Computed values

PBE0 run on In4GaAs4Sb (Imm2), neutral Ga-on-In antisite (site 1 of 4), 30-atom cell finished: calculated largest spacing between adjacent energy levels near the Fermi level = 0.669 eV, calculated gap between the highest occupied and lowest unoccupied levels = 0.669 eV
GGA-PBEsol run on SrYF5 (C2/c), Cd substitutional on Y, site fraction 1/4 finished: calculated largest spacing between adjacent energy levels near the Fermi level = 6.335 eV, calculated gap between the highest occupied and lowest unoccupied levels = 0.000 eV
r²SCAN+rVV10 run on ordered In0.5Al0.5Se0.375S0.625 (Pm) finished: mean nearest-neighbour (NN) separation for sulfur = 2.227 angstrom, mean nearest-neighbour (NN) separation for selenium = 2.378 angstrom
HSE run on FeIrPt6 (100) surface (I4/mmm), 3.9 Å thin film finished: calculated VBM–CBM gap = 0.0 eV
GGA-PBEsol run on Sc2BiO (100) surface (P4/nmm), 10.5 Å thin film finished: workfunction = 3.2 eV
r²SCAN run on SrMgAu5 (I-4m2) finished: unit-cell parameter a = 7.223 angstrom, c = 5.414 angstrom
GGA-PBEsol run on Fe4Cu2AlGa5 (I4/mmm) finished: D(E) averaged from about 0.4 eV below to about 0.4 eV above EF = 0.847 states/eV per atom, spin polarisation near the Fermi level = -33.95 %, maximum site-projected spin moment = 0.446 Bohr magnetons, Fe2CuAl3–Fe2CuGa3 mixing energy (P4/mmm endmembers as reference) = -1.105 meV per atom
r²SCAN+rVV10 run on ordered In0.25Al0.75P0.25As0.75 (P3m1), Se substitutional on P (next to 3 Al and 1 In), site fraction 1/6 finished: calculated largest spacing between adjacent energy levels near the Fermi level = 1.067 eV, calculated gap between the highest occupied and lowest unoccupied levels = 0.000 eV
GGA-PBEsol run on Zr2NbAg, (110) film, about 7 Å thick, with Li for the outermost Ag finished: D(E) averaged from about 0.2 eV below to about 0.2 eV above EF = 1.372 states/eV per atom
r²SCAN+SOC run on BaCuSn (C2/m), (010) surface, 8.7 Å film finished: workfunction = 3.3 eV
PBEsol+SOC run on Pt2Cu, (0001) film, about 13 Å thick, with Pd for the outermost Pt finished: workfunction = 5.3 eV
r²SCAN+SOC run on AuInBi (P3m1) finished: D(E) averaged from about 0.4 eV below to about 0.4 eV above EF = 0.390 states/eV per atom
TASK run on Ca2SCl2 (R-3m) (remark: doubtful) finished: hole eff. mass (directional harmonic avg.) = 1.210 mₑ
r²SCAN run on Ti4NiGaN2 (P-6m2), In substituting for Ga, 1 in 4 finished: unit-cell parameter a = 2.976 angstrom, c = 13.06 angstrom, average distance from the dopant site to its 12 nearest neighbors = 2.908 angstrom, atomic volume change ΔΩ/Ω0 = 1.440 %
optB88-vdW run on Nb4Pt5Ge5 (C2), neutral Pt-site vacancy (8-fold site), supercell size: 28 atoms, reference: pure elements finished: formation energy E_f = 3.0 eV
r²SCAN+SOC run on MgLaSn (P4/nmm), (100) surface, 4.6 Å film finished: workfunction = 3.2 eV